DFT results

SnSi5C6 [P3m1] by PET-OMAD-S (machine-learned potential) -> E$_{form}$ 0.0 eV/atom
Mn$_2$CrCP [Cmcm, #63] by GGA-PBE -> E$_{form}$ -0.2 eV/atom
Cd$_3$S$_2$Se [I-4m2, #119] by PBE+D3(BJ) (remark: doubtful: it includes the strain energy of another functional's geometry) -> E$_{form}$ -0.6 eV/atom
Ge$_2$BiAsTe$_5$ [P3m1, #156] by rVV10 (remark: doubtful: it includes the strain energy of another functional's geometry) -> E$_{form}$ -0.1 eV/atom
HgSn2ZnO4 [P4/nmm] by MACE-MPA-0 (machine-learned potential) (remark: doubtful: it includes the strain energy of another functional's geometry) -> E$_{form}$ -1.1 eV/atom
SrGaNO2 [P4/mmm] by AM05 -> E$_{form}$ -1.2 eV/atom
ZrV4Ni5Sn5 [R3m] by GGA-PBE -> E$_{form}$ -0.2 eV/atom
ScGa2AlO6 [R3] by r²SCAN -> E$_{form}$ -2.8 eV/atom
Hg$_3$SiTe [Pmmm, #47] by WC (remark: doubtful: it includes the strain energy of another functional's geometry) -> E$_{form}$ 0.1 eV/atom
CuCoS$_2$ [P-6m2, #187] by SevenNet-0 (machine-learned potential) (remark: doubtful: it includes the strain energy of another functional's geometry) -> E$_{form}$ -0.1 eV/atom
Ga$_5$P$_2$As$_2$Sb [R3m, #160] by GGA-PBE -> E$_{form}$ -0.3 eV/atom
HfWCN [Pmn2$_1$, #31] by GGA-PBE (remark: doubtful: it includes the strain energy of another functional's geometry) -> E$_{form}$ -0.6 eV/atom